Relaxed structures from a DFT study of the reaction O-H* + O-Sn(OMe)3* → (O)2Sn(OMe)2* + MeOH (later ligand exchange; following O-H* + Sn(OMe)4 → O-Sn(OMe)3* + MeOH; the grafted Sn is bonded to one O and one OH of the surface) on amorphous SiO2 with 4.1 OH per nm²

They can include metastable forms, forms that only their symmetry keeps from distorting, and reference structures, such as a clean host or a free molecule. Many lattices were held, and may come from another functional. Learned potentials proposed many of the starting structures, and made any amorphous part.

A slab (3 C, 20 H, 63 O, 29 Si and 1 Sn atoms), relaxed in r2SCAN+rVV10 with the first 34 atoms held:
116
Lattice="12.0481 0 0 -0.1842 12.0409 0 0 0 27.5" pbc="T T F"
H 6.495 8.504 6
H 1.397 2.37 6.221
H 5.891 4.253 6.189
H 11.44 11.547 6.235
O 0.269 11.591 6.618
O 0.771 2.226 6.933
O 8.161 3.645 7.092
H 10.633 4.226 7.212
Si 6.606 3.958 7.436
Si 6.571 8.685 7.449
Si 0.771 0.764 7.654
O 7.192 10.182 7.743
H 2.94 4.14 7.884
Si 9.444 3.98 8.027
O 5.941 2.668 8.148
O 7.549 7.546 8.092
O 5.076 8.57 8.086
O 2.237 0.405 8.21
O 6.488 5.182 8.481
O 9.145 0.083 8.704
O 11.695 0.874 8.784
O 9.067 5.368 8.81
O 3.884 10.753 8.875
O 9.703 2.679 8.951
Si 7.654 6.183 8.968
Si 7.948 10.878 9
Si 3.326 0.06 9.347
Si 10.2 1.178 9.301
Si 4.285 9.267 9.312
O 8.806 9.659 9.647
O 2.968 8.441 9.835
O 6.863 11.426 10.101
O 5.329 9.28 10.562
O 2.308 11.819 10.685
Si 3.022 4.297 9.325
O 3.043 5.895 9.435
O 4.472 1.162 9.658
Si 5.363 2.513 9.665
O 4.384 3.744 9.992
O 1.809 3.608 10.154
O 7.319 6.416 10.537
Si 2.865 7.013 10.555
O 6.531 2.619 10.794
O 10.349 1.095 10.904
O 1.412 6.76 11.236
Si 9.191 9.475 11.222
O 11.727 3.282 11.54
O 10.669 10.007 11.535
O 4.139 7.023 11.571
O 9.034 3.193 11.748
Si 1.297 3.31 11.664
O 8.997 7.958 11.715
Si 7.103 11.493 11.706
Si 10.442 2.375 11.902
Si 4.959 8.399 11.91
O 7.963 0.865 12.042
Si 7.607 2.439 11.994
Si 7.651 7.08 11.967
Si 2.008 0.276 12.144
O 8.168 10.36 12.107
O 1.945 1.913 12.213
O 0.331 11.782 12.382
O 6.405 7.998 12.492
O 1.681 4.568 12.652
Si 1.177 6.126 12.712
O 5.854 11.328 12.721
O 3.964 9.253 12.846
Si 11.41 10.592 12.849
O 7.924 6.042 13.171
O 11.705 6.161 13.291
O 2.761 11.614 13.27
O 10.693 1.882 13.411
O 0.186 9.324 13.425
O 7.114 2.783 13.495
O 1.964 7.187 13.669
O 10.367 11.276 13.912
Si 3.364 10.265 13.96
Si 1.164 8.435 14.373
Si 5.942 11.291 14.374
Si 10.299 0.748 14.507
H 8.033 10.499 14.548
Si 8.234 6.46 14.726
O 9.716 7.161 14.719
O 8.732 0.997 14.831
Si 7.355 1.879 14.85
Si 11.198 6.565 14.813
O 6.205 0.75 14.932
O 2.281 9.478 14.884
O 7.142 10.303 14.865
O 4.573 10.67 14.936
H 11.418 4.321 15
H 7.092 8.403 15.106
O 7.156 7.468 15.363
O 0.178 7.672 15.423
O 8.31 5.136 15.645
O 11.207 5.072 15.57
O 11.219 0.927 15.811
H 7.373 3.783 15.903
O 7.243 2.836 16.131
H 11.044 1.741 16.328
Sn 9.544 4.855 17.21
O 10.367 3.065 17.341
O 10.517 6.556 17.431
H 9.053 8.053 17.44
H 6.95 6.282 18.049
H 8.761 1.975 18.147
H 6.33 4.614 18.075
C 9.864 7.655 18.063
H 10.616 8.437 18.201
H 10.393 1.28 18.344
C 9.808 2.202 18.359
C 6.981 5.329 18.591
O 8.304 4.812 18.731
H 9.457 7.376 19.04
H 9.883 2.66 19.347
H 6.591 5.493 19.599

A slab (3 C, 20 H, 63 O, 29 Si and 1 Sn atoms), relaxed in r2SCAN+rVV10 with the first 34 atoms held:
116
Lattice="12.0481 0 0 -0.1842 12.0409 0 0 0 27.5" pbc="T T F"
H 6.495 8.504 6
H 1.397 2.37 6.221
H 5.891 4.253 6.189
H 11.44 11.547 6.235
O 0.269 11.591 6.618
O 0.771 2.226 6.933
O 8.161 3.645 7.092
H 10.633 4.226 7.212
Si 6.606 3.958 7.436
Si 6.571 8.685 7.449
Si 0.771 0.764 7.654
O 7.192 10.182 7.743
H 2.94 4.14 7.884
Si 9.444 3.98 8.027
O 5.941 2.668 8.148
O 7.549 7.546 8.092
O 5.076 8.57 8.086
O 2.237 0.405 8.21
O 6.488 5.182 8.481
O 9.145 0.083 8.704
O 11.695 0.874 8.784
O 9.067 5.368 8.81
O 3.884 10.753 8.875
O 9.703 2.679 8.951
Si 7.654 6.183 8.968
Si 7.948 10.878 9
Si 3.326 0.06 9.347
Si 10.2 1.178 9.301
Si 4.285 9.267 9.312
O 8.806 9.659 9.647
O 2.968 8.441 9.835
O 6.863 11.426 10.101
O 5.329 9.28 10.562
O 2.308 11.819 10.685
Si 3.021 4.297 9.325
O 3.043 5.895 9.434
O 4.472 1.162 9.658
Si 5.363 2.513 9.665
O 4.383 3.743 9.992
O 1.807 3.608 10.153
O 7.321 6.415 10.538
Si 2.865 7.013 10.554
O 6.53 2.62 10.796
O 10.349 1.096 10.904
O 1.413 6.762 11.235
Si 9.191 9.475 11.222
O 11.726 3.283 11.541
O 10.669 10.006 11.533
O 4.138 7.023 11.571
O 9.034 3.193 11.749
Si 1.296 3.311 11.663
O 8.996 7.958 11.717
Si 7.103 11.494 11.706
Si 10.442 2.374 11.903
Si 4.96 8.399 11.91
O 7.962 0.866 12.041
Si 7.606 2.44 11.995
Si 7.652 7.078 11.969
Si 2.008 0.278 12.144
O 8.168 10.361 12.108
O 1.945 1.915 12.212
O 0.331 11.783 12.38
O 6.404 7.996 12.494
O 1.681 4.569 12.651
Si 1.179 6.127 12.711
O 5.854 11.328 12.72
O 3.963 9.253 12.845
Si 11.412 10.591 12.846
O 7.926 6.042 13.176
O 11.707 6.163 13.289
O 2.762 11.616 13.27
O 10.694 1.879 13.411
O 0.191 9.323 13.417
O 7.116 2.783 13.498
O 1.966 7.186 13.669
O 10.371 11.273 13.912
Si 3.366 10.268 13.958
Si 1.168 8.438 14.37
Si 5.943 11.29 14.373
Si 10.3 0.744 14.506
H 8.031 10.491 14.544
Si 8.24 6.457 14.731
O 9.719 7.164 14.719
O 8.733 0.991 14.827
Si 11.202 6.572 14.808
O 6.207 0.749 14.931
Si 7.358 1.876 14.851
O 2.283 9.48 14.883
O 7.14 10.298 14.864
O 4.573 10.671 14.936
H 11.434 4.33 15.015
H 7.088 8.391 15.114
O 7.159 7.457 15.374
O 0.179 7.68 15.42
O 11.218 5.085 15.577
O 8.327 5.134 15.653
O 11.22 0.924 15.811
H 7.381 3.773 15.925
O 7.251 2.825 16.138
H 11.047 1.741 16.325
Sn 9.568 4.862 17.216
O 10.394 3.075 17.346
O 10.528 6.57 17.443
H 8.981 7.978 17.607
H 6.718 5.709 17.725
C 9.894 7.652 18.121
H 10.605 8.482 18.13
H 8.806 1.982 18.184
H 10.445 1.295 18.359
C 9.856 2.214 18.378
O 8.317 4.759 18.723
C 7.108 5.514 18.731
H 7.252 6.476 19.236
H 9.646 7.388 19.155
H 6.359 4.937 19.281
H 9.944 2.678 19.362

A slab (3 C, 20 H, 63 O, 29 Si and 1 Sn atoms), relaxed in r2SCAN+rVV10 with the first 34 atoms held:
116
Lattice="12.0481 0 0 -0.1842 12.0409 0 0 0 27.5" pbc="T T F"
H 6.495 8.504 6
H 1.397 2.37 6.221
H 5.891 4.253 6.189
H 11.44 11.547 6.235
O 0.269 11.591 6.618
O 0.771 2.226 6.933
O 8.161 3.645 7.092
H 10.633 4.226 7.212
Si 6.606 3.958 7.436
Si 6.571 8.685 7.449
Si 0.771 0.764 7.654
O 7.192 10.182 7.743
H 2.94 4.14 7.884
Si 9.444 3.98 8.027
O 5.941 2.668 8.148
O 7.549 7.546 8.092
O 5.076 8.57 8.086
O 2.237 0.405 8.21
O 6.488 5.182 8.481
O 9.145 0.083 8.704
O 11.695 0.874 8.784
O 9.067 5.368 8.81
O 3.884 10.753 8.875
O 9.703 2.679 8.951
Si 7.654 6.183 8.968
Si 7.948 10.878 9
Si 3.326 0.06 9.347
Si 10.2 1.178 9.301
Si 4.285 9.267 9.312
O 8.806 9.659 9.647
O 2.968 8.441 9.835
O 6.863 11.426 10.101
O 5.329 9.28 10.562
O 2.308 11.819 10.685
Si 3.004 4.295 9.328
O 2.996 5.891 9.453
O 4.474 1.165 9.663
Si 5.359 2.523 9.668
O 4.377 3.753 9.987
O 1.801 3.579 10.148
O 7.317 6.434 10.53
Si 2.848 7.018 10.572
O 6.521 2.648 10.814
O 10.328 1.087 10.904
Si 9.2 9.48 11.218
O 1.41 6.785 11.284
O 10.681 10.014 11.502
O 11.733 3.255 11.554
O 4.143 7.018 11.565
Si 1.304 3.303 11.67
O 8.999 7.971 11.724
Si 7.099 11.487 11.702
O 9.041 3.178 11.787
Si 10.451 2.351 11.921
Si 4.96 8.393 11.908
Si 7.601 2.452 12.006
Si 7.656 7.084 11.964
Si 2.017 0.281 12.143
O 7.918 0.872 12.056
O 8.19 10.38 12.111
O 1.969 1.914 12.222
O 0.334 11.8 12.364
O 6.408 7.999 12.497
O 1.704 4.564 12.635
Si 1.174 6.108 12.749
O 5.852 11.285 12.714
O 3.954 9.24 12.843
Si 11.449 10.574 12.809
O 7.936 6.015 13.13
O 11.706 6.126 13.326
O 0.268 9.312 13.315
O 2.764 11.61 13.27
O 10.713 1.811 13.41
O 7.124 2.777 13.536
O 1.96 7.155 13.727
O 10.422 11.213 13.917
Si 3.349 10.251 13.955
Si 1.156 8.438 14.361
Si 5.934 11.226 14.36
Si 10.319 0.679 14.495
H 7.998 10.363 14.45
Si 8.246 6.335 14.709
O 8.733 0.916 14.767
Si 7.374 1.781 14.797
O 9.708 7.057 14.759
O 6.191 0.7 14.914
Si 11.226 6.533 14.856
O 2.268 9.482 14.889
O 7.132 10.247 14.862
O 4.561 10.641 14.939
H 7.069 8.231 15.163
O 7.14 7.292 15.392
O 0.106 7.777 15.397
O 8.308 4.938 15.487
O 11.125 0.879 15.871
O 11.485 5.332 15.894
H 10.971 4.51 15.964
O 7.301 2.635 16.202
H 10.792 1.653 16.372
H 6.792 2.265 16.944
O 10.146 3.216 17.102
Sn 8.437 4.253 17.317
H 8.855 7.518 17.41
H 10.463 6.845 17.791
H 11.986 2.793 17.92
C 11.056 3.283 18.218
C 9.442 6.982 18.163
H 11.277 4.32 18.487
O 8.837 5.746 18.53
O 7.177 3.368 18.556
H 10.644 2.761 19.088
H 9.481 7.596 19.067
H 6.471 4.895 19.802
C 6.915 3.897 19.855
H 6.212 3.215 20.339
H 7.825 3.959 20.46

A slab (3 C, 20 H, 63 O, 29 Si and 1 Sn atoms), relaxed in r2SCAN+rVV10 with the first 34 atoms held:
116
Lattice="12.0481 0 0 -0.1842 12.0409 0 0 0 27.5" pbc="T T F"
H 6.495 8.504 6
H 1.397 2.37 6.221
H 5.891 4.253 6.189
H 11.44 11.547 6.236
O 0.269 11.59 6.618
O 0.771 2.226 6.933
O 8.161 3.645 7.092
H 10.634 4.226 7.212
Si 6.606 3.958 7.436
Si 6.571 8.685 7.449
Si 0.771 0.764 7.654
O 7.192 10.182 7.744
H 2.94 4.14 7.884
Si 9.444 3.98 8.027
O 5.941 2.668 8.148
O 7.549 7.546 8.092
O 5.076 8.57 8.086
O 2.237 0.405 8.21
O 6.488 5.182 8.481
O 9.145 0.083 8.704
O 11.695 0.874 8.784
O 9.067 5.368 8.81
O 3.884 10.753 8.875
O 9.703 2.679 8.951
Si 7.654 6.183 8.968
Si 7.948 10.878 9
Si 3.326 0.06 9.346
Si 10.2 1.178 9.301
Si 4.285 9.267 9.312
O 8.806 9.659 9.647
O 2.968 8.441 9.835
O 6.863 11.426 10.101
O 5.329 9.28 10.562
O 2.308 11.819 10.685
Si 2.994 4.29 9.331
O 2.975 5.886 9.466
O 4.477 1.166 9.666
Si 5.363 2.527 9.678
O 4.371 3.754 9.987
O 1.791 3.569 10.151
O 7.307 6.447 10.524
Si 2.844 7.02 10.58
O 10.316 1.071 10.904
O 6.508 2.669 10.853
Si 9.223 9.491 11.208
O 1.415 6.796 11.313
O 10.721 9.987 11.46
O 11.734 3.22 11.588
O 4.148 7.018 11.563
Si 1.304 3.29 11.678
O 9.002 7.983 11.719
Si 7.101 11.469 11.706
O 9.047 3.162 11.799
Si 10.449 2.315 11.945
Si 7.644 7.126 11.94
Si 4.947 8.404 11.908
Si 7.602 2.448 12.04
Si 2.026 0.28 12.146
O 7.874 0.868 12.072
O 8.233 10.402 12.101
O 1.986 1.911 12.228
O 0.342 11.796 12.353
O 6.4 8.024 12.498
O 1.71 4.556 12.635
O 5.864 11.207 12.713
Si 1.187 6.098 12.769
O 3.92 9.233 12.833
Si 11.486 10.541 12.773
O 7.923 6.058 13.115
O 0.33 9.282 13.246
O 2.77 11.612 13.276
O 10.682 1.748 13.426
O 11.718 6.105 13.358
O 7.223 2.78 13.611
O 1.971 7.128 13.765
O 10.455 11.132 13.892
Si 3.344 10.25 13.958
Si 1.169 8.436 14.353
Si 5.94 11.2 14.364
Si 10.324 0.583 14.497
O 8.725 0.742 14.741
H 7.744 4.242 14.68
Si 8.23 6.406 14.678
H 8.023 10.457 14.673
O 9.699 7.036 14.806
O 6.186 0.685 14.861
Si 7.426 1.709 14.886
Si 11.237 6.534 14.872
O 2.265 9.484 14.897
O 7.118 10.21 14.903
O 4.565 10.609 14.936
O 8.145 4.871 15.321
H 7.089 8.265 15.274
O 7.133 7.304 15.419
O 0.081 7.819 15.376
O 11.132 0.754 15.867
O 11.402 5.279 15.86
O 7.42 2.543 16.232
H 10.746 1.437 16.469
H 10.843 5.387 16.672
Sn 8.476 3.852 17.272
O 10.037 2.636 17.455
O 9.454 5.564 17.583
H 11.862 3.613 17.745
H 5.48 3.146 18.156
C 11.128 3.023 18.301
H 11.606 2.107 18.659
C 9.227 6.358 18.749
H 9.901 7.216 18.694
O 7.268 4.034 18.796
H 8.195 6.715 18.782
C 6.199 3.108 18.98
H 6.557 2.078 19.077
H 10.79 3.596 19.17
H 9.431 5.8 19.668
H 5.69 3.39 19.906

A slab (3 C, 20 H, 63 O, 29 Si and 1 Sn atoms), relaxed in r2SCAN+rVV10 with the first 34 atoms held:
116
Lattice="12.0481 0 0 -0.1842 12.0409 0 0 0 27.5" pbc="T T F"
H 6.495 8.504 6
H 1.397 2.37 6.221
H 5.891 4.253 6.189
H 11.44 11.547 6.236
O 0.269 11.59 6.618
O 0.771 2.226 6.933
O 8.161 3.645 7.092
H 10.634 4.226 7.212
Si 6.606 3.958 7.436
Si 6.571 8.685 7.449
Si 0.771 0.764 7.654
O 7.192 10.182 7.744
H 2.94 4.14 7.884
Si 9.444 3.98 8.027
O 5.941 2.668 8.148
O 7.549 7.546 8.092
O 5.076 8.57 8.086
O 2.237 0.405 8.21
O 6.488 5.182 8.481
O 9.145 0.083 8.704
O 11.695 0.874 8.784
O 9.067 5.368 8.81
O 3.884 10.753 8.875
O 9.703 2.679 8.951
Si 7.654 6.183 8.968
Si 7.948 10.878 9
Si 3.326 0.06 9.346
Si 10.2 1.178 9.301
Si 4.285 9.267 9.312
O 8.806 9.659 9.647
O 2.968 8.441 9.835
O 6.863 11.426 10.101
O 5.329 9.28 10.562
O 2.308 11.819 10.685
Si 3.019 4.298 9.33
O 3.017 5.893 9.466
O 4.476 1.162 9.662
Si 5.364 2.516 9.662
O 4.388 3.748 9.993
O 1.809 3.59 10.146
O 7.32 6.451 10.53
Si 2.851 7.023 10.579
O 6.566 2.635 10.761
O 10.342 1.076 10.899
Si 9.186 9.486 11.227
O 1.41 6.789 11.289
O 11.746 3.262 11.547
O 10.655 10.036 11.532
O 4.133 7.037 11.587
Si 1.32 3.315 11.67
O 8.998 7.972 11.746
Si 7.086 11.491 11.706
O 9.073 3.162 11.842
Si 10.497 2.319 11.921
Si 4.955 8.412 11.922
O 7.96 0.861 12.026
Si 7.601 2.425 11.987
Si 7.642 7.106 11.968
Si 2.01 0.288 12.141
O 8.149 10.356 12.114
O 1.973 1.922 12.214
O 0.322 11.817 12.362
O 6.395 7.992 12.521
O 1.727 4.576 12.634
O 5.838 11.346 12.716
Si 1.2 6.121 12.763
Si 11.421 10.613 12.838
O 3.97 9.272 12.861
O 7.902 5.996 13.107
O 0.245 9.352 13.348
O 2.755 11.629 13.269
O 10.768 1.8 13.407
O 11.747 6.114 13.382
O 7.057 2.807 13.458
H 9.331 3.871 13.523
O 1.969 7.197 13.725
O 10.388 11.257 13.938
Si 3.369 10.294 13.969
O 9.379 4.26 14.412
Si 1.164 8.481 14.367
H 7.97 10.375 14.388
Si 5.939 11.335 14.377
Si 10.273 0.728 14.52
Si 8.659 5.706 14.494
O 8.704 1.056 14.749
Si 7.329 1.925 14.831
O 6.161 0.814 14.899
Si 11.341 6.49 14.945
O 9.749 6.842 14.869
O 2.284 9.514 14.893
O 7.148 10.398 14.889
O 4.566 10.719 14.946
O 0.127 7.813 15.418
O 7.669 5.576 15.81
O 11.07 0.918 15.904
O 11.7 5.326 15.987
O 7.213 2.854 16.113
H 11.118 4.549 16.099
H 10.778 1.718 16.386
H 7.727 6.291 16.472
O 10.142 3.349 17.109
Sn 8.227 3.887 17.414
H 11.921 2.994 18.077
O 8.295 5.699 18.214
H 6.419 1.459 18.316
C 10.951 3.445 18.302
H 11.113 4.491 18.578
H 8.074 0.941 18.704
C 7.257 1.608 19.005
H 10.489 2.907 19.136
O 7.67 2.969 19.06
C 8.291 5.855 19.634
H 8.449 6.918 19.835
H 6.936 1.326 20.012
H 9.095 5.284 20.11
H 7.34 5.539 20.069

A slab (3 C, 20 H, 63 O, 29 Si and 1 Sn atoms), relaxed in r2SCAN+rVV10 with the first 34 atoms held:
116
Lattice="12.0481 0 0 -0.1842 12.0409 0 0 0 27.5" pbc="T T F"
H 6.495 8.504 6
H 1.397 2.37 6.221
H 5.891 4.253 6.189
H 11.44 11.547 6.236
O 0.269 11.59 6.618
O 0.771 2.226 6.933
O 8.161 3.645 7.092
H 10.634 4.226 7.212
Si 6.606 3.958 7.436
Si 6.571 8.685 7.449
Si 0.771 0.764 7.654
O 7.192 10.182 7.744
H 2.94 4.14 7.884
Si 9.444 3.98 8.027
O 5.941 2.668 8.148
O 7.549 7.546 8.092
O 5.076 8.57 8.086
O 2.237 0.405 8.21
O 6.488 5.182 8.481
O 9.145 0.083 8.704
O 11.695 0.874 8.784
O 9.067 5.368 8.81
O 3.884 10.753 8.875
O 9.703 2.679 8.951
Si 7.654 6.183 8.968
Si 7.948 10.878 9
Si 3.326 0.06 9.346
Si 10.2 1.178 9.301
Si 4.285 9.267 9.312
O 8.806 9.659 9.647
O 2.968 8.441 9.835
O 6.863 11.426 10.101
O 5.329 9.28 10.562
O 2.308 11.819 10.685
Si 3.013 4.297 9.33
O 3.008 5.893 9.463
O 4.476 1.163 9.663
Si 5.365 2.519 9.667
O 4.383 3.749 9.992
O 1.804 3.588 10.147
O 7.315 6.461 10.524
Si 2.853 7.022 10.578
O 6.553 2.645 10.784
O 10.332 1.072 10.9
Si 9.194 9.489 11.223
O 1.414 6.79 11.293
O 10.663 10.041 11.523
O 11.742 3.248 11.551
O 4.14 7.03 11.579
Si 1.315 3.309 11.671
O 9.005 7.976 11.739
Si 7.085 11.484 11.706
Si 10.488 2.31 11.927
O 9.066 3.154 11.856
Si 4.957 8.408 11.92
O 7.937 0.86 12.032
Si 7.591 2.426 12.01
Si 7.647 7.111 11.96
Si 2.015 0.287 12.143
O 8.164 10.363 12.114
O 1.979 1.921 12.216
O 0.327 11.818 12.361
O 6.4 7.997 12.517
O 1.715 4.571 12.636
O 5.84 11.306 12.716
Si 1.193 6.118 12.761
Si 11.435 10.606 12.83
O 3.955 9.257 12.852
O 7.92 5.99 13.078
O 0.261 9.34 13.32
O 2.759 11.623 13.27
O 10.763 1.784 13.411
O 11.733 6.124 13.366
O 7.073 2.796 13.498
H 9.342 3.866 13.56
O 1.964 7.181 13.735
Si 3.364 10.279 13.965
O 10.417 11.237 13.951
O 9.427 4.301 14.424
Si 1.16 8.473 14.359
H 7.954 10.317 14.365
Si 5.939 11.292 14.375
Si 10.272 0.706 14.52
Si 8.613 5.719 14.502
O 8.698 0.996 14.729
O 6.152 0.772 14.889
Si 7.329 1.873 14.852
Si 11.323 6.495 14.926
O 9.733 6.85 14.888
O 2.274 9.507 14.892
O 7.148 10.355 14.892
O 4.563 10.685 14.946
O 0.106 7.822 15.405
O 7.616 5.606 15.762
O 11.053 0.922 15.914
O 11.711 5.343 15.979
H 11.142 4.559 16.08
O 7.247 2.724 16.189
H 10.737 1.707 16.396
Sn 8.161 4.216 17.074
O 10.006 3.441 17.161
H 8.93 6.798 17.231
O 9.101 6.143 17.926
H 11.57 2.891 18.366
C 10.703 3.554 18.411
H 5.495 3.181 18.451
H 11.057 4.577 18.569
O 7.287 4.211 18.821
H 6.815 2.179 19.083
C 6.355 3.172 19.127
C 8.835 6.715 19.225
H 10.072 3.249 19.254
H 7.806 7.071 19.282
H 9.542 7.527 19.403
H 8.979 5.918 19.95
H 6.006 3.352 20.147

A slab (3 C, 20 H, 63 O, 29 Si and 1 Sn atoms), relaxed in r2SCAN+rVV10 with the first 34 atoms held:
116
Lattice="12.0481 0 0 -0.1842 12.0409 0 0 0 27.5" pbc="T T F"
H 6.495 8.504 6
H 1.397 2.37 6.221
H 5.891 4.253 6.189
H 11.44 11.547 6.236
O 0.269 11.59 6.618
O 0.771 2.226 6.933
O 8.161 3.645 7.092
H 10.634 4.226 7.212
Si 6.606 3.958 7.436
Si 6.571 8.685 7.449
Si 0.771 0.764 7.654
O 7.192 10.182 7.744
H 2.94 4.14 7.884
Si 9.444 3.98 8.027
O 5.941 2.668 8.148
O 7.549 7.546 8.092
O 5.076 8.57 8.086
O 2.237 0.405 8.21
O 6.488 5.182 8.481
O 9.145 0.083 8.704
O 11.695 0.874 8.784
O 9.067 5.368 8.81
O 3.884 10.753 8.875
O 9.703 2.679 8.951
Si 7.654 6.183 8.968
Si 7.948 10.878 9
Si 3.326 0.06 9.346
Si 10.2 1.178 9.301
Si 4.285 9.267 9.312
O 8.806 9.659 9.647
O 2.968 8.441 9.835
O 6.863 11.426 10.101
O 5.329 9.28 10.562
O 2.308 11.819 10.685
Si 2.995 4.291 9.331
O 2.974 5.887 9.467
O 4.477 1.166 9.665
Si 5.363 2.527 9.677
O 4.373 3.755 9.986
O 1.793 3.568 10.151
O 7.315 6.44 10.528
Si 2.841 7.02 10.58
O 6.511 2.67 10.845
O 10.321 1.073 10.903
Si 9.221 9.493 11.208
O 1.409 6.798 11.311
O 10.719 9.989 11.461
O 11.734 3.226 11.582
O 4.145 7.019 11.564
Si 1.303 3.291 11.677
O 9.005 7.983 11.72
Si 7.102 11.477 11.705
O 9.05 3.166 11.796
Si 10.45 2.318 11.942
Si 7.65 7.122 11.941
Si 4.948 8.402 11.907
Si 7.604 2.452 12.034
Si 2.026 0.279 12.146
O 7.887 0.873 12.06
O 8.226 10.399 12.101
O 1.983 1.911 12.227
O 0.345 11.791 12.356
O 6.403 8.019 12.491
O 1.706 4.559 12.633
O 5.863 11.233 12.716
Si 1.18 6.1 12.767
O 3.931 9.236 12.838
Si 11.482 10.54 12.776
O 7.937 6.066 13.129
O 0.318 9.279 13.258
O 2.773 11.612 13.274
O 10.692 1.753 13.423
O 11.711 6.109 13.361
O 7.209 2.783 13.596
O 1.969 7.129 13.761
O 10.448 11.136 13.887
Si 3.349 10.252 13.959
Si 1.168 8.434 14.357
Si 5.937 11.227 14.367
Si 10.325 0.59 14.492
O 8.724 0.753 14.727
Si 8.21 6.457 14.687
H 8.027 10.503 14.667
H 7.603 4.329 14.838
O 6.19 0.707 14.877
Si 7.434 1.731 14.875
Si 11.246 6.519 14.886
O 9.703 7.018 14.86
O 2.267 9.484 14.894
O 7.126 10.241 14.895
O 4.568 10.623 14.937
H 7.111 8.389 15.188
O 8.043 4.975 15.428
O 7.135 7.429 15.36
O 0.088 7.807 15.386
O 11.125 0.753 15.866
O 11.424 5.252 15.855
O 7.45 2.583 16.209
H 10.721 1.416 16.479
H 10.885 5.341 16.684
Sn 8.5 3.838 17.326
O 10.015 2.568 17.498
H 8.174 6.949 17.712
H 11.88 3.464 17.786
O 9.624 5.423 17.755
H 5.356 3.441 17.994
H 9.809 7.402 18.239
C 11.135 2.886 18.338
C 9.046 6.62 18.287
H 11.579 1.939 18.658
H 6.286 2.186 18.837
C 6.037 3.253 18.829
O 7.2 4.079 18.76
H 10.831 3.45 19.223
H 8.744 6.47 19.327
H 5.527 3.501 19.763

A slab (2 C, 16 H, 62 O, 29 Si and 1 Sn atoms), relaxed in r2SCAN+rVV10 with the first 34 atoms held:
110
Lattice="12.0481 0 0 -0.1842 12.0409 0 0 0 27.5" pbc="T T F"
H 6.495 8.504 6
H 1.397 2.37 6.221
H 5.891 4.253 6.189
H 11.44 11.547 6.236
O 0.269 11.59 6.618
O 0.771 2.226 6.933
O 8.161 3.645 7.092
H 10.634 4.226 7.212
Si 6.606 3.958 7.436
Si 6.571 8.685 7.449
Si 0.771 0.764 7.654
O 7.192 10.182 7.744
H 2.94 4.14 7.884
Si 9.444 3.98 8.027
O 5.941 2.668 8.148
O 7.549 7.546 8.092
O 5.076 8.57 8.086
O 2.237 0.405 8.21
O 6.488 5.182 8.481
O 9.145 0.083 8.704
O 11.695 0.874 8.784
O 9.067 5.368 8.81
O 3.884 10.753 8.875
O 9.703 2.679 8.951
Si 7.654 6.183 8.968
Si 7.948 10.878 9
Si 3.326 0.06 9.346
Si 10.2 1.178 9.301
Si 4.285 9.267 9.312
O 8.806 9.659 9.647
O 2.968 8.441 9.835
O 6.863 11.426 10.101
O 5.329 9.28 10.562
O 2.308 11.819 10.685
Si 3.012 4.288 9.335
O 2.991 5.883 9.493
O 4.477 1.166 9.667
Si 5.372 2.521 9.677
O 4.391 3.755 9.989
O 1.819 3.548 10.152
O 7.291 6.412 10.527
Si 2.837 7.026 10.594
O 6.533 2.658 10.83
O 10.374 1.078 10.896
Si 9.209 9.471 11.208
O 1.403 6.79 11.317
O 10.728 9.899 11.461
O 11.747 3.257 11.571
O 4.12 7.055 11.603
Si 1.314 3.281 11.673
O 8.991 7.954 11.687
Si 7.131 11.509 11.714
O 9.091 3.188 11.771
Si 10.481 2.328 11.926
Si 7.63 7.114 11.925
Si 4.952 8.426 11.922
O 8.012 0.884 11.964
Si 7.654 2.447 11.992
Si 2.003 0.253 12.144
O 8.203 10.373 12.098
O 1.942 1.883 12.237
O 0.344 11.705 12.327
O 6.409 8.036 12.473
O 1.727 4.543 12.633
Si 1.183 6.077 12.77
Si 11.498 10.45 12.769
O 5.918 11.442 12.797
O 4.022 9.295 12.904
O 7.894 6.104 13.158
O 0.31 9.204 13.331
O 2.734 11.6 13.287
O 10.74 1.748 13.404
O 11.713 6.074 13.359
O 7.256 2.744 13.546
O 1.998 7.083 13.764
O 10.45 11.068 13.841
Si 3.367 10.287 14.006
Si 10.411 0.529 14.434
Si 1.196 8.361 14.408
Si 5.949 11.424 14.457
O 8.808 0.682 14.67
Si 8.188 6.686 14.652
O 9.704 7.222 14.726
Si 7.652 1.818 14.864
Si 11.152 6.489 14.856
O 2.309 9.433 14.911
H 7.997 10.717 14.898
O 7.095 10.376 14.968
O 4.544 10.828 14.966
O 6.342 0.868 15.084
H 7.104 8.661 15.098
H 7.452 4.628 15.275
O 7.13 7.696 15.271
O 0.145 7.637 15.432
O 8.068 5.313 15.584
O 11.286 0.63 15.762
O 10.957 5.176 15.763
O 8.097 2.818 16.034
H 11.098 1.395 16.371
Sn 9.534 4.091 16.681
O 10.737 2.646 17.29
H 0.472 3.743 17.445
H 9.462 6.956 17.821
C 11.905 3.046 18.022
H 7.747 6.514 18.011
H 0.436 2.142 18.221
O 9.101 4.955 18.369
C 8.757 6.338 18.394
H 11.622 3.508 18.972
H 8.799 6.66 19.437
